Simulation summary

With PET-OMAD-S (machine-learned potential), we obtain for Cu2Ge4NbV (No. 99) a lowest zone-center optical phonon frequency (negative if imaginary) of 100.8 cm⁻¹.

Calculations on C2MoV (No. 194) with PET-OMat-S (machine-learned potential) (remark: without LO-TO splitting) yield a maximum zone-center phonon frequency (no LO-TO splitting) of 708 cm⁻¹.

With DFT-r2SCAN, we obtain for Ru5Si4Ta (No. 123) (pressure: 4 GPa) a cell volume per atom of 12.8 A^3/atom.

Calculations on Br4K3Rb (No. 65) with r2SCAN+D4 yield a static εr of 4.8.

With HISS, we obtain for HfRhNiSn (F-43m) a bulk modulus of 191 GPa.

Calculations on MgN6Sr2Zr3 (No. 12) with DFT-r2SCAN yield a ΔEf of -1.55 eV/atom.

With GW (G0W0 from r2SCAN), we obtain for BeCd3TeS3 (R3m) (on the lattice of BeHg3TeS3) a theoretical lowest direct band-gap energy E_dir of 2.210 eV.

Calculations on Rb2NaInF6 (I4/m) with DFT-PBEsol yield an electron effective mass of 0.56 m_e.

With DFT-HSE06, we obtain for Ag3Co (I4/mmm) (remark: not the ground state) a theoretical Eg of 0.00 eV.

With DFT-PBEsol, we obtain for V2Mn (I4/mmm) (-1.5% biaxial strain in the (110) plane) (remark: without LO-TO splitting) a maximum zone-center phonon frequency (no LO-TO splitting) of 371 cm⁻¹.

With DFT-r2SCAN, we obtain for BiCs2LaTe4 (No. 10) a ΔEf of -1.25 eV/atom.

With DFT-PBEsol, we obtain for Cs2KNa3Rb2S4 (No. 42) an average ε∞ of 3.796 and a direction-averaged n(0) of 1.948.